Computed values

We ran TM on a nanosheet of monoclinic GaTaOCl₄ (#5) (2 monolayers) and found that its conduction band minimum below the vacuum level is 4.99 eV. When a neutral Al-on-Ga antisite (site 3 of 4) in rhombohedral Al₄Ga₄P₇As (#160) (48-atom supercell) is calculated with DFT-HSE06, the calculated maximum bandgap in the neighbourhood of the Fermi energy is 1.743 eV and the calculated HOMO-LUMO energy gap ΔE_HL is 1.743 eV. When tetragonal BiTi₂Hf₂Sb (#107) is calculated with SevenNet-0 (machine-learned potential), the single-crystal elastic constant C44 is 26.34 GPa and the Voigt-Reuss-Hill Poisson ratio ν_VRH is 0.420. When a substitutional Ni impurity at the Ta site in tetragonal Ta₂Si (#140) (substitution level 1/16) is calculated with DFT-PBEsol, the near-Fermi-level density of states (DOS, window half-width ≈ 0.4 eV) is 0.578 states/eV per atom. When hexagonal GaNb₂N (#194) is calculated with DFT-HSE06, the near-Fermi-level density of states (DOS, window half-width ≈ 0.4 eV) is 0.366 states/eV per atom. When Hf4MoPd (P4/mmm) is calculated with DFT (LDA) (remark: doubtful: it includes the strain energy of another functional's geometry), the ΔE_f is -0.23 eV per atom. When the (100) surface of YAsO (Imm2) (3.9 Å film) is calculated with BLYP, the calculated E_g^dir is 0.450 eV. We ran r2SCAN+D3(BJ)+SOC on the (010) surface plane of orthorhombic RhZrAs (#62) (t_film = 3.9 Å) and found that its near-Fermi-level density of states (DOS, window half-width ≈ 0.2 eV) is 0.705 states/eV per atom. We ran HSEsol on hexagonal SnTi₂ (#194) and found that its near-Fermi-level density of states (DOS, window half-width ≈ 0.4 eV) is 0.447 states/eV per atom. When a slab model of the (001) surface of ZnRhMg (about 14 Å thick, orientation given in the ordered crystal's axes, with cadmium in place of the outermost magnesium) is calculated with DFT-HSE06, the calculated band gap is 0.00 eV. We ran DFT-r2SCAN on a substitutional Sn impurity at the Si site (site 1 of 2) in orthorhombic NiHf₂Si₃ (#69) (substitution level 1/18) and found that its lattice parameter a is 7.253 angstrom, its lattice constant b is 7.742 angstrom, its unit-cell edge length c is 13.40 angstrom, its doped-site bond distance d_avg, averaged over the 3 nearest neighbours is 2.404 angstrom and its relative change in mean atomic volume is 1.903 %. When rhombohedral InScSe₂ (#160) is calculated with DFT (LDA) (remark: doubtful: it includes the strain energy of another functional's geometry), the ΔE_f is -1.15 eV per atom. We ran DFT-HSE06 on a neutral H interstitial defect in rhombohedral Al₃PO₇ (#160) (33-atom supercell) and found that its calculated maximum bandgap in the neighbourhood of the Fermi energy is 6.932 eV and its calculated HOMO-LUMO energy gap ΔE_HL is 0.000 eV. We ran PET-OMat-S (machine-learned potential) on orthorhombic MgCa₂AsSb (#36) and found that its V/N is 28.3 A^3/atom. When rhombohedral ZrTl₂Br₆ (#148) is calculated with r2SCAN+rVV10, the lattice parameter a is 7.467 angstrom, the unit-cell edge length c is 17.75 angstrom, the ρ_calc is 5.692 g/cm3, the average nearest-neighbour interatomic distance is 2.783 angstrom and the average interlayer spacing is 5.917 angstrom. When the (001) surface plane of tetragonal Zn₄Ag (#139) (t_film = 9.6 Å) is calculated with DFT-PBEsol (remark: doubtful), the vacuum work function is 4.37 eV.